DFT results

At the DFT (PBE) level, Mn2CoGaN in P4/mmm (+2.25% shear strain between [100] and [001]) shows an average nearest-neighbor distance ⟨d_NN⟩ of 2.035 Å, a minimum first-shell distance around Ga of 2.644 Å and a longest Ga–neighbour distance in the first coordination sphere of 2.704 Å.
At the DFT (PBE) level, LaPt2Si2 in P4/nmm (+3.6% shear strain between [001] and [110]) shows an average nearest-neighbor distance ⟨d_NN⟩ of 2.621 Å, a minimum first-shell distance around Pt of 2.461 Å and a longest Pt–neighbour distance in the first coordination sphere of 2.533 Å.
At the DFT (PBE) level, ordered ZnSn0.5Si0.5O3 in R3 (+1.12% shear strain between [0001] and [1-100]) shows an average nearest-neighbor distance ⟨d_NN⟩ of 1.884 Å, a minimum first-shell distance around Zn of 1.987 Å and a longest Zn–neighbour distance in the first coordination sphere of 2.015 Å.
At the DFT (PBE) level, Cu6SnSb in Pmm2 (+3% uniaxial strain along [001], other dimensions held) shows an average nearest-neighbor distance ⟨d_NN⟩ of 2.663 Å, a minimum first-shell distance around Cu of 2.614 Å and a longest Cu–neighbour distance in the first coordination sphere of 3.217 Å.
According to DFT-LDA, Ge3Si3N8 in C2 (+3% shear strain between [010] and [001]) has an average nearest-neighbor distance ⟨d_NN⟩ of 1.749 Å, a minimum first-shell distance around N of 1.714 Å and a longest N–neighbour distance in the first coordination sphere of 1.856 Å.
At the DFT (PBE) level, ordered SnS0.5Te0.5 in P4/mmm (on the lattice of Pb2STe) shows an average nearest-neighbor distance ⟨d_NN⟩ of 3.158 Å and an average nearest-neighbor distance at the 6-coordinate Sn site of 3.163 Å.
At the DFT (r2SCAN) level, HfZrVN3 in P3m1 (+6.75% shear strain between [11-20] and [0001]) (remark: doubtful) shows an average nearest-neighbor distance ⟨d_NN⟩ of 2.121 Å, a minimum first-shell distance around Zr of 2.178 Å and a longest Zr–neighbour distance in the first coordination sphere of 2.372 Å.
At the DFT (PBEsol) level, a two-dimensional (2D) nanosheet of ordered HfS0.5SeTe0.5 (-1.6% biaxial strain in its plane) shows an average nearest-neighbor distance ⟨d_NN⟩ of 2.609 Å, a z_max − z_min of the atomic positions of 3.521 Å, a minimum first-shell distance around Hf of 2.504 Å and a longest Hf–neighbour distance in the first coordination sphere of 2.874 Å.